- LiBH3 in C2/m: r2SCAN meta-GGA computed VBM–CBM gap 5.54 eV
- CsMgSb in P4/nmm: G0W0 with spin-orbit coupling computed VBM–CBM gap 1.63 eV
- CsBa2Au2Cd in P4/mmm: DFT (PBE) average volume per atom 38.3 Å³/atom
- Sn9P8S in I4/mmm: DFT (PBEsol) rigidity modulus 41 GPa, E-modulus 105 GPa
- YCoGe2 in Cmcm: r2SCAN meta-GGA D_calc 6.95 g cm⁻³, signed distance to the hull of all other phases (positive above) 3 meV atom⁻¹, cohesive energy of the solid 4.76 eV per atom, total density of states (TDOS) at EF 0.44 per eV per atom
- NaHSO4·H2O in Cc: r2SCAN meta-GGA (remark: without LO-TO splitting) top zone-centre optical mode 3612 cm⁻¹
- LiTlBeCl6 in P1: r2SCAN+rVV10 heat of formation -1.40 eV per atom
- Cs2Ca(SeO3)2 in R-3m: r2SCAN+rVV10 average volume per atom 18.8 Å³/atom